monoclinic Co4Ru (C2/m) was studied in GGA-PBEsol, where its formation energy equals 0.1 eV per atom.
DyLuIr6B4 (P6/mmm) (1 + 1 superlattice) was studied in PET-OMat-S (machine-learned potential), where its formation energy equals -0.7 eV per atom.
Within GGA-PBE, orthorhombic Co6FeMn (Pmm2) (2 + 2 superlattice) (remark: doubtful) is found to have a formation energy of 0.1 eV per atom.
monoclinic Ni3CoSi8 (C2/m) was studied in MACE-MPA-0 (machine-learned potential), where its formation energy equals -0.4 eV per atom.
Within DFT-LDA, tetragonal Hf2N (dihafnium nitride) (P42/mnm) (remark: doubtful: it includes the strain energy of another functional's geometry) is found to have a formation energy of -1.5 eV per atom.
In experiments on SrTiO3 (Pm-3m), the formation enthalpy is -398.9 kcal/mol. Within GGA-PBE, tetragonal SrTiO3 (strontium titanate) (P4mm) is found to have a formation energy of -3.2 eV per atom.
Within RPBE, monoclinic Rh2SiGe (P21/c) (2 + 2 superlattice) (remark: doubtful: it includes the strain energy of another functional's geometry) is found to have a formation energy of -0.6 eV per atom.
Within SevenNet-0 (machine-learned potential), trigonal Ga2AgLiO4 (P3m1) (1 + 1 superlattice) is found to have a formation energy of -1.4 eV per atom.
trigonal Sn2SSe (P3m1) was studied in vdW-DF-cx (remark: doubtful: it includes the strain energy of another functional's geometry), where its formation energy equals -0.5 eV per atom.
A sheet of CdF2 was studied in DFT-LDA (remark: doubtful: it includes the strain energy of another functional's geometry), where its formation energy equals -2.1 eV per atom.
Within PET-MAD-S 1.6 (machine-learned potential), BaZnNF (P4/nmm) is found to have a formation energy of -1.8 eV per atom.
tetragonal PtPdTi2GeSi (P-4m2) (2 + 2 superlattice) was studied in DFT-LDA, where its formation energy equals -0.8 eV per atom.